- tetragonal Ni7Co2Fe2Cr (space group P-4m2): GGA-PBEsol calculated energy gap 0.0 eV